Calculations on a 2D slab of monoclinic indium monoselenide (C2/m, monoclinic) (1-layer slab) with HSE06@PBE yield an IP of 5.78 eV.
With LDA, we obtain for a 2D slab of rhombohedral chromium(III) chloride (N = 2 layers) an IP of 6.47 eV.
With WC, we obtain for a sheet of SnPtSe2S2 an IP of 5.89 eV.
Calculations on Cd3SSeTe(11-20) surface (P3m1, trigonal) (8.7 Å thin film) with PBEsol yield an IP of 5.58 eV.
Calculations on MgZn2S3(11-20) surface (P3m1, trigonal) (5.8 Å thin film) with LDA yield an IP of 6.05 eV.
With PBEsol, we obtain for VSnO4(100) surface (Cmmm, orthorhombic) (6.5 Å thin film) an IP of 6.52 eV.
Calculations on the (001) surface of Si (silicon) (H-capped slab of thickness 10.9 Å) with PBE yield an IP of 5.02 eV.
With PBE, we obtain for the (10-10) surface of GaN (gallium nitride) (5.6 Å thin film) an IP of 5.70 eV. When GaN (P63mc) is measured, the ionisation energy is 7.5 eV (p-type; sum of electron affinity and band gap).
With rev-vdW-DF2, we obtain for a sheet of SnBiSbTe4 (R3m) (1 layer) (remark: doubtful) an IP of 4.73 eV.
Calculations on the (0001) surface of α-quartz GeO2 (P3221) (5.7 Å film) with optB88-vdW yield an IP of 8.42 eV.
Calculations on a sheet of 3R-MoTe2 (R3m) (1 layer) with LDA yield an IP of 4.40 eV. When MoTe2 (P63/mmc) is measured, the ionisation energy is 4.9 eV ((0001) face, photoemission).
Calculations on rocksalt lead telluride(001) surface (Fm-3m, cubic) (9.8 Å thin film) with HSE06@PBE yield an IP of 4.82 eV. When PbTe (Fm-3m) is measured, the ionisation energy is 4.9 eV (photoemission threshold).